Calculated properties

At the PBE level, Zr₄HfN₅ (R-3m) ((0001) in-plane biaxial strain of +1%) shows a strain perpendicular to the (0001) plane of -0.863 %.
At the PBEsol level, GaAl₃O₆ (R3) ((0001) in-plane biaxial strain of -1%) shows a strain perpendicular to the (0001) plane of 0.575 %.
According to PBEsol, MoCdLa₂O₆ (R-3) ((0001) in-plane biaxial strain of -1%) has a strain perpendicular to the (0001) plane of 1.066 %.
At the PBE level, vanadium nitride (P6₃/mmc) ((0001) in-plane biaxial strain of +0.5%) shows a strain perpendicular to the (0001) plane of -0.185 %.
According to PBE, Co3Pd2Ni2 (R3m) (+0.8% biaxial strain in the (0001) plane) has a strain perpendicular to the (0001) plane of -0.535 %.
According to PBE+D3(BJ), gallium(II) sulfide (P-6m2) ((0001) in-plane biaxial strain of +3%) has a strain perpendicular to the (0001) plane of -1.939 %.
At the PBEsol level, 14H-silicon carbide ((0001) in-plane biaxial strain of +1.6%) shows a strain perpendicular to the (0001) plane of -0.345 %.
At the PBEsol level, Zn₃MgO₄ (P3m1) ((0001) in-plane biaxial strain of -2.4%) shows a strain perpendicular to the (0001) plane of 2.414 %.
At the PBEsol level, GaAlNAs (P3m1) (-2.4% biaxial strain in the (0001) plane) shows a strain perpendicular to the (0001) plane of 1.224 %.
According to PBE, Ti₂Ni₂N₃F₃ (R3) ((0001) in-plane biaxial strain of -2%) has a strain perpendicular to the (0001) plane of 1.657 %.
At the PBEsol level, GaInSb₂ (P3m1) ((0001) in-plane biaxial strain of +2%) shows a strain perpendicular to the (0001) plane of -1.102 %.
At the PBEsol level, KCaCO3F (P-6m2) (-1.2% biaxial strain in the (0001) plane) shows a strain perpendicular to the (0001) plane of 0.611 %.
According to PBEsol, Ni₂PdCo₂ (R-3m) ((0001) in-plane biaxial strain of -1%) has a strain perpendicular to the (0001) plane of 0.629 %.
According to PBE, LaBa₂SbO₆ (R-3) ((0001) in-plane biaxial strain of -1%) has a strain perpendicular to the (0001) plane of 1.070 %.
According to r2SCAN+rVV10, Mo₄SSeTe₆ (P3m1) ((0001) in-plane biaxial strain of +0.8%) has a strain perpendicular to the (0001) plane of -0.413 %.
According to PBE+D3(BJ), GaInSe₂ (R3m) ((0001) in-plane biaxial strain of -1%) has a strain perpendicular to the (0001) plane of 0.668 %.